the gas-phase dissociative ionization e⁻ + CH2=CMeCOOMe → CH3OC(O)CCH2 + CH3⁺ + 2 e⁻, parent molecule: methyl methacrylate / CCSD(T)//ωB97X-D3(BJ) / thermochemical reaction threshold ΔE(0 K) 14.20 eV
gas-phase ion-pair formation e⁻ + BMe(NH3) → B(NH3)⁺ + CH3⁻ + e⁻ / B2GP-PLYP-D3(BJ)//ωB97X-D3(BJ) (remark: not checked against measurements) / thermochemical reaction threshold ΔE(0 K) 9.61 eV
the gas-phase dissociative electron attachment e⁻ + SnCl2(NEtMe) → SnCl2⁻ + NEtMe / ωB97M-V//ωB97X-D3(BJ) (remark: not checked against measurements) / thermochemical reaction threshold ΔE(0 K) -0.57 eV
electron-induced heterolytic cleavage NH3 → NH2⁺ + H⁻ in the gas phase / B2GP-PLYP-D3(BJ)//ωB97X-D3(BJ) (remark: not checked against measurements) / thermochemical reaction threshold ΔE(0 K) 15.02 eV
gas-phase dissociative ionization e⁻ + Pt(CO)2(CNMe) → Pt(CO)(CNMe)⁺ + CO + 2 e⁻, CNMe: methyl isocyanide / B2GP-PLYP-D3(BJ)//ωB97X-D3(BJ) (remark: not checked against measurements) / thermochemical reaction threshold ΔE(0 K) 8.97 eV
gas-phase dissociative electron attachment e⁻ + Hdmae → dmae + H⁻, parent molecule: 2-dimethylaminoethanol, dmae: 2-dimethylaminoethoxyl radical / B2GP-PLYP-D3(BJ)//ωB97X-D3(BJ) (remark: not checked against measurements) / thermochemical reaction threshold ΔE(0 K) 3.92 eV
gas-phase dissociative electron attachment e⁻ + ZrF2(NMe2)2 → ZrF(NMe2)2⁻ + F / ωB97M-V//ωB97X-D3(BJ) (remark: not checked against measurements) / thermochemical reaction threshold ΔE(0 K) 6.46 eV
gas-phase ion-pair formation e⁻ + SbMe2(NHMe) → SbMe2⁻ + NHMe⁺ (rearranged) + e⁻ / B2GP-PLYP-D3(BJ)//ωB97X-D3(BJ) (remark: not checked against measurements) / thermochemical reaction threshold ΔE(0 K) 7.64 eV
gas-phase dissociative electron attachment e⁻ + YCl2(SMe) → YCl2⁻ + SMe / ωB97M-V//ωB97X-D3(BJ) (remark: not checked against measurements) / thermochemical reaction threshold ΔE(0 K) 2.18 eV
the gas-phase dissociative ionization e⁻ + Ru(CO)4(PF3) → Ru(CO)3(PF3)⁺ + CO + 2 e⁻ / B2GP-PLYP-D3(BJ)//ωB97X-D3(BJ) (remark: not checked against measurements) / thermochemical reaction threshold ΔE(0 K) 9.38 eV
dissociative electron ionisation of an isolated IrCl2Br molecule into IrClBr⁺, atomic chlorine and 2 outgoing electrons / CCSD(T)//ωB97X-D3(BJ) (remark: not checked against measurements; a ground state's spin is unsure) / thermochemical reaction threshold ΔE(0 K) 12.28 eV
electron-induced heterolytic cleavage TaHCl4 → TaHCl3⁺ + Cl⁻ in the gas phase / PBE0-D3(BJ)//ωB97X-D3(BJ) (remark: not checked against measurements) / thermochemical reaction threshold ΔE(0 K) 7.83 eV
the gas-phase dissociative electron attachment e⁻ + Bi(OH)2 → Bi(OH)⁻ + OH / PBE0-D3(BJ)//ωB97X-D3(BJ) (remark: not checked against measurements) / thermochemical reaction threshold ΔE(0 K) 1.52 eV
gas-phase dissociative electron attachment e⁻ + BCl2(NHMe) → BCl(NHMe)⁻ + Cl / PBE0-D3(BJ)//ωB97X-D3(BJ) (remark: not checked against measurements) / thermochemical reaction threshold ΔE(0 K) 4.59 eV
gas-phase dissociative ionization e⁻ + OsMe3 → OsMe2⁺ + CH3 + 2 e⁻ / CCSD(T)//ωB97X-D3(BJ) (remark: not checked against measurements) / thermochemical reaction threshold ΔE(0 K) 10.11 eV
gas-phase dissociative ionization e⁻ + ZnMe2(NMe3) → ZnMe2 + NMe3⁺ + 2 e⁻ / ωB97M-V//ωB97X-D3(BJ) (remark: not checked against measurements) / thermochemical reaction threshold ΔE(0 K) 8.12 eV
dissociative electron ionisation of an isolated SbH2(NCO) molecule into SbH(NCO)⁺, atomic hydrogen and 2 outgoing electrons / r2SCAN-D4//ωB97X-D3(BJ) (remark: not checked against measurements) / thermochemical reaction threshold ΔE(0 K) 10.95 eV
dissociative electron ionisation of an isolated CF2I molecule into CF2⁺, atomic iodine and 2 outgoing electrons / ωB97M-V//ωB97X-D3(BJ) (remark: not checked against measurements) / thermochemical reaction threshold ΔE(0 K) 12.02 eV
InH2(OH2) + H⁻ channel of DEA to gaseous InH3(OH2) / B2GP-PLYP-D3(BJ)//ωB97X-D3(BJ) (remark: not checked against measurements) / thermochemical reaction threshold ΔE(0 K) 2.53 eV
gas-phase dissociative ionization e⁻ + MoCl2(PMe3)2 → MoCl(PMe3)2 + Cl⁺ + 2 e⁻ / B2GP-PLYP-D3(BJ)//ωB97X-D3(BJ) (remark: not checked against measurements; a ground state's spin is unsure) / thermochemical reaction threshold ΔE(0 K) 17.41 eV
gas-phase dissociative ionization e⁻ + RuMeF3 → RuF3⁺ + CH3 + 2 e⁻ / B2GP-PLYP-D3(BJ)//ωB97X-D3(BJ) (remark: not checked against measurements; a ground state's spin is unsure) / thermochemical reaction threshold ΔE(0 K) 12.64 eV
gas-phase dissociative electron attachment e⁻ + InCpMe → InMe + Cp⁻ / B2GP-PLYP-D3(BJ)//ωB97X-D3(BJ) (remark: not checked against measurements) / thermochemical reaction threshold ΔE(0 K) -0.59 eV
electron-induced heterolytic cleavage Si2Cl6 → Si(SiCl3)Cl2⁺ + Cl⁻ in the gas phase / r2SCAN-D4//ωB97X-D3(BJ) (remark: not checked against measurements) / thermochemical reaction threshold ΔE(0 K) 8.55 eV
dissociative electron ionisation of an isolated SeCl4 molecule into SeCl3⁺, atomic chlorine and 2 outgoing electrons / PBE0-D3(BJ)//ωB97X-D3(BJ) (remark: not checked against measurements) / thermochemical reaction threshold ΔE(0 K) 10.02 eV
the gas-phase dissociative electron attachment e⁻ + Zn(OtBu)2 → Zn(OtBu)⁻ + OtBu / r2SCAN-D4//ωB97X-D3(BJ) (remark: not checked against measurements) / thermochemical reaction threshold ΔE(0 K) 1.93 eV
gas-phase dissociative electron attachment e⁻ + HfCl4(thf) → HfCl3(thf)⁻ + Cl, thf: tetrahydrofuran / PBE0-D3(BJ)//ωB97X-D3(BJ) (remark: not checked against measurements) / thermochemical reaction threshold ΔE(0 K) 4.52 eV
the gas-phase dissociative electron attachment e⁻ + InMe(OMe)2 → In(OMe)2⁻ + CH3 / PBE0-D3(BJ)//ωB97X-D3(BJ) (remark: not checked against measurements) / thermochemical reaction threshold ΔE(0 K) 0.03 eV
gas-phase dissociative electron attachment e⁻ + WOCl4(PMe3) → WOCl3(PMe3) + Cl⁻ / PBE0-D3(BJ)//ωB97X-D3(BJ) (remark: not checked against measurements) / thermochemical reaction threshold ΔE(0 K) -1.30 eV
the gas-phase dissociative ionization e⁻ + InH → In⁺ + H + 2 e⁻ / B2GP-PLYP-D3(BJ)//ωB97X-D3(BJ) (remark: not checked against measurements) / thermochemical reaction threshold ΔE(0 K) 8.10 eV
the gas-phase dissociative ionization e⁻ + GeCl(NMe2) → GeCl + NMe2⁺ + 2 e⁻ / B2GP-PLYP-D3(BJ)//ωB97X-D3(BJ) (remark: not checked against measurements; a ground state's spin is unsure; the ion is taken intact, though it has a lower isomer) / thermochemical reaction threshold ΔE(0 K) 12.22 eV
dissociative electron ionisation of an isolated BiH2 molecule into BiH⁺, atomic hydrogen and 2 outgoing electrons / PBE0-D3(BJ)//ωB97X-D3(BJ) (remark: not checked against measurements) / thermochemical reaction threshold ΔE(0 K) 10.24 eV
the gas-phase dissociative electron attachment e⁻ + SiClBrI → SiBrI + Cl⁻ / r2SCAN-D4//ωB97X-D3(BJ) (remark: not checked against measurements) / thermochemical reaction threshold ΔE(0 K) -0.40 eV